First-principles data

rhombohedral GaSb3Se4Te2 (space group R3m, #160), (0001) biaxial strain, ε = +1.6%; rVV10 (remark: without LO-TO splitting); ω_max(Γ) 178 cm^-1
tetragonal Zr3Pt4Sb4 (space group I-42m, #121); DFT-LDA; calculated band gap 0.91 eV
orthorhombic BaSrCa2Ge2 (space group Pmn21, #31); TPSS; m_h* (harmonic average over directions) 0.427 mₑ
monoclinic HfZrO4 (space group Pc, #7); GGA-PBEsol; calculated band gap 3.75 eV
orthorhombic NiB (space group Cmcm, #63); TM; electronic DOS in a window of about ±0.2 eV centered on the Fermi energy 0.280 states/eV per atom; average electron speed at the Fermi level 4.901 10⁵ m/s
tetragonal CoGa2 (space group P4/mmm, #123), (110) biaxial strain, ε = -1%; rev-vdW-DF2; mean atomic volume 14.7 Å³ per atom
monoclinic K2SnHfTeSe3 (space group Pm, #6); SevenNet-l3i5 (machine-learned potential); Hill shear modulus 13.86 GPa; Hill-averaged Young's modulus 35.69 GPa; highest Γ-point phonon frequency of the simulation cell 166.5 cm^-1; mixing energy relative to K2SnHfSe4 and K2SnHfTe4 in the P2/m structure -0.468 meV atom⁻¹; ν_VRH 0.287; longitudinal wave velocity of the polycrystalline aggregate 3.051 km/s
tetragonal NbPd4 (space group I4/m, #87), (001) biaxial strain, ε = -0.5%; PET-OMat-S (machine-learned potential); total energy per atom referenced to zero strain 0.355 meV atom⁻¹; ⟨σ_∥⟩ (tension positive) -0.763 GPa